Calculations on the (10-10) Cs3F2Cl surface in P-3m1 (film thickness 3.8 Å) with r2SCAN yield an ionization potential of 5.13 eV. With HSE06, we obtain for the (110) elpasolite-type Cs2NaAlF6 surface (film thickness 12.1 Å) an ionization potential of 8.42 eV. With r2SCAN, we obtain for the (010) GaAlNSb surface in Cc (film thickness 11.2 Å) an ionization potential of 4.65 eV. With r2SCAN, we obtain for a 2D sheet of Co3NiO8 in R-3m (thickness 1 layer) an ionization potential of 8.24 eV. With r2SCAN, we obtain for the (11-20) Hg2ZnSTe2 surface in P3m1 (film thickness 4.4 Å) an ionization potential of 5.55 eV. Calculations on substitutional Sb on the P site in a sheet of YPSe4 (1-in-6 replacement) with TASK yield an ionization potential of 6.43 eV. With HSE06, we obtain for the (001) CdGeO3 surface in C2/c (film thickness 10.5 Å) an ionization potential of 7.45 eV. With PBEsol+U+SOC, we obtain for the (100) Li3UO4 surface in I4/mmm (film thickness 6.7 Å) (remark: doubtful: the result may owe much to the strain of another method's geometry) an ionization potential of 3.11 eV. With PBEsol, we obtain for the (11-20) surface of LiGeBiTe3 in P3m1 (6.4 Å film) an ionization potential of 4.70 eV. With mBEEF, we obtain for a neutral I vacancy (next to 3 Sr) in a sheet of Sr2CaI6 (45-atom cell) (remark: doubtful) an ionization potential of 4.23 eV. With r2SCAN, we obtain for the (100) surface of CsHO in Pnma (8.8 Å film) an ionization potential of 3.77 eV. Calculations on substitutional S on the O site in a sheet of NiO2 (1-in-24 replacement) with HSE06 (remark: doubtful) yield an ionization potential of 9.08 eV. With r2SCAN, we obtain for the (110) Ag2MnCr2S6 surface in C2/m (film thickness 10.1 Å) an ionization potential of 5.40 eV. Calculations on a film with its surfaces parallel to the (001) planes of BiAlO3 (thickness: approx. 10 Å, indexing: ordered cell, substitution: La for outermost Bi) with r2SCAN yield an ionization potential of 5.65 eV. Calculations on the (010) FeSeS surface in P21/c (film thickness 5.5 Å) with HSE06 (remark: doubtful: the k-points may have missed a band edge, or a crossing of bands) yield an ionization potential of 5.75 eV. With r2SCAN, we obtain for the (101) BaCaPb surface in P4/nmm (film thickness 17.8 Å) an ionization potential of 3.78 eV. Calculations on the (110) surface of Fr2NiCl6 in Fm-3m (10.9 Å film) with HISS+SOC yield an ionization potential of 8.07 eV. With rev-vdW-DF2, we obtain for a sheet of Sc2CF2 in R-3m (2 layers) an ionization potential of 5.17 eV. Calculations on the (010) beta-NaGaO2 surface (film thickness 7.2 Å) with BEEF-vdW yield an ionization potential of 6.06 eV. With r2SCAN, we obtain for the (100) zircon-type TbVO4 surface (film thickness 10.7 Å) an ionization potential of 5.01 eV. Calculations on the (100) surface of Cs2MoOBr5 in I4mm (15.0 Å film) with r2SCAN yield an ionization potential of 5.96 eV. Calculations on the (100) NaIO3 surface in Pnma (film thickness 12.8 Å) with SCAN+rVV10 yield an ionization potential of 7.25 eV. Calculations on the (100) Cs2BaI4 surface in C2/m (film thickness 13.4 Å) with PBEsol yield an ionization potential of 5.54 eV. With r2SCAN+rVV10, we obtain for a 2D sheet of ZrNCl an ionization potential of 6.76 eV.